Computed values

r2SCAN+rVV10 predicts that a (111) slab of triclinic Lu4Zr3O12 [P-1, #2] has an electron affinity (semilocal DFT) of 2.05 eV and an IE (semilocal DFT) of 6.62 eV.

the study of a defect (r2SCAN, against HSE06's band edges) gives a hydrogen interstitial in tetragonal Li4Be3ZnSb4 [I-42m, #121] a defect formation energy E_f (EF at midgap, most favorable chemical potentials) of 1.48 eV.

DFT (r2SCAN) predicts that orthorhombic sodium digermanate (Na2Ge2O5) [Ima2, #46] has a volume of 10.8 Å³/atom.

r2SCAN+rVV10 predicts that Mg9CdZn10O20 [Pm] has a splitting between the lowest and next conduction bands at the conduction band minimum of 1.31 eV, a smallest energy separation to the next band among states near the valence band maximum of 0.00 eV, a smallest principal effective mass of holes of 2.21 m0, a hole effective mass in the heaviest direction of 13.65 m0, a depth of the highest opposite-spin valence state below the valence band maximum of 0.00 eV and a vertical energy spacing from the valence band edge to the next band below of 0.06 eV.

DD-r2SCANH with spin-orbit coupling gives orthorhombic RaAg2SnS4 [Ama2, #40] a theoretical band gap of 2.39 eV.

DFT (r2SCAN) gives a (10-11) slab of rhombohedral PdGe64 [R-3m, #166] a γ_surf of 1.03 J m-2.

hybrid DFT (HSE06) gives monoclinic MnTi2O5 [C2/c, #15] a theoretical band gap of 2.24 eV.

DFT (r2SCAN) predicts that a (103) slab of tetragonal Ba2LaCu2TaO9 [P4/mmm, #123] has a γ_surf of 1.16 J m-2.

r2SCAN+rVV10 gives monoclinic cadmium(II) oxalate (CdC2O4) [P21/c, #14] a density ρ of 4.16 g cm⁻³, an E_compound − E_competing phases of 88 meV/atom and a cohesion energy of 5.33 eV atom⁻¹.

HSEsol predicts that cubic Mg2Ti3O8 [P4332, #212] has a volume of 11.2 Å³/atom.

r2SCAN+rVV10 gives interstitial Ag in K3VSe4 [P212121] a binding energy of a single interstitial Ag atom of 0.00 eV, a lattice volume expansion due to a single silver interstitial of 9.0 Å3 and a change in total cell magnetisation on addition of one silver atom of 1 Bohr magnetons.

DFT (r2SCAN) gives niobium indium carbide MAX phase a formation energy per atom of -0.53 eV atom⁻¹.

DFT (r2SCAN) predicts that orthorhombic Zr3Ni2Si3 [Cmcm, #63] has a modulus of rigidity of 100 GPa and an E of 250 GPa.

DFT (r2SCAN) predicts that triclinic Bi2Hf24Zr11Ge11O96 [P1, #1] has a volume of 11.0 Å³/atom.

DFT (r2SCAN) gives orthorhombic Y2Si3 [Cmcm, #63] a formation energy per atom of -0.72 eV atom⁻¹.

r2SCAN+rVV10 gives monoclinic disodium disilicate (Na2Si2O5) [P2/c, #13] a weighted surface energy of the Wulff shape of 0.54 J m-2, a Wulff area ratio A_{hkl}/A_total for the dominant form of 41 %, a flatness of the equilibrium crystal habit of 1.1, an elongation of the crystal's equilibrium form of 3.01, an equilibrium crystal shape (ECS) sphericity Ψ of 0.74 and a formation energy of a 5 nm nanoparticle of -2.661 eV atom⁻¹.